We ran DFT (r2SCAN) on Cd3PbSe2Te2 (Fmm2) and found that its m<sub>e</sub>* is 0.27 m0.
When CS<sub>2</sub> (carbon bisulfide) (Pa-3) is calculated with MGGAC, the m<sub>e</sub>* is 2.25 m0.
When Ba2SrPbS4 (P2/m) (on the lattice of Ba2SrCaS4) is calculated with hybrid DFT (HSE06) (remark: doubtful), the m<sub>e</sub>* is 0.46 m0.
We ran HSE06+D3(BJ) on C<sub>12</sub>H<sub>12</sub>N<sub>2</sub>Te<sub>2</sub> (P-1) (pressurized to 6 GPa) and found that its m<sub>e</sub>* is 0.69 m0.
We ran DFT (LDA) on C<sub>5</sub>H<sub>5</sub>Cl<sub>3</sub>Ti (P2<sub>1</sub>/m) (pressurized to 1 GPa) (remark: doubtful) and found that its m<sub>e</sub>* is 3.56 m0.
When Li<sub>2</sub>TeI<sub>6</sub> (R-3) is calculated with TASK (remark: doubtful), the m<sub>e</sub>* is 2.72 m0.
We ran DFT (LDA) on the cesium copper arsenide Cs<sub>5</sub>CuAs<sub>2</sub> (R-3m) and found that its m<sub>e</sub>* is 0.18 m0.
When MgC<sub>2</sub> (magnesium dicarbide) (P4<sub>2</sub>/mnm) (biaxially strained by +1.5% in the (110) plane) is calculated with rSCAN, the m<sub>e</sub>* is 0.44 m0.
When HgZn<sub>2</sub>S<sub>2</sub>Te (I-4m2) (pressurized to 6 GPa) is calculated with GLLB-SC, the m<sub>e</sub>* is 0.12 m0.
When PbHg<sub>3</sub>S<sub>2</sub>Se<sub>2</sub> (Cmm2) is calculated with DFT (PBEsol), the m<sub>e</sub>* is 0.37 m0.
When MgAgScSe3 (Cm) (on the lattice of MgAgGaSe3) is calculated with mBEEF, the m<sub>e</sub>* is 1.83 m0.
When Si<sub>2</sub>H<sub>4</sub>O<sub>2</sub>SSe (Pc) (pressurized to 3 GPa) is calculated with r2SCAN+D3(BJ) (remark: doubtful), the m<sub>e</sub>* is 1.89 m0.
We ran DFT (PBEsol) on the thallium vanadium fluoride TlVF<sub>6</sub> (R-3) (remark: doubtful) and found that its m<sub>e</sub>* is 3.50 m0.
When C6H6S6 (P21/c) (at 4.5 GPa) is calculated with DFT (r2SCAN), the m<sub>e</sub>* is 1.36 m0.
We ran hybrid DFT (HSE06) on NiAs-type MgTe (P63/mmc) (-1% uniaxial strain along [1-100]) and found that its m<sub>e</sub>* is 0.27 m0.
When MgCd6S7 (R3m) (+1.5% biaxial strain in the (0001) plane, other dimensions held) is calculated with DFT (r2SCAN), the m<sub>e</sub>* is 0.17 m0.